First-principles data

According to r2SCAN+rVV10, the neutral V_{Ag} defect in AgInTeSe (space group I2_12_12_1, no. 24) (Ag-rich) has a defect formation energy without geometry optimisation of 0.88 eV.
At the DFT (r2SCAN) level, the neutral V_{O} defect in CaGa4O7 (space group C2/c, no. 15) (at (0.11, 0.25, 0.64), Wyckoff 8f, μ_O at the O-rich limit) shows a defect formation energy without geometry optimisation of 4.92 eV and a variation of the total magnetic moment of 0.0 Bohr magnetons.
According to r2SCAN+rVV10, a neutral S vacancy in CdS (space group P63mc) (site 2b at 1/3 2/3 0.44, S-rich) has a defect formation energy without geometry optimisation of 3.78 eV and a variation of the total magnetic moment of 0.0 Bohr magnetons.
According to DFT (r2SCAN), a neutral Ge vacancy in SnGe (space group F-43m) (Ge-rich) has a defect formation energy without geometry optimisation of 2.16 eV.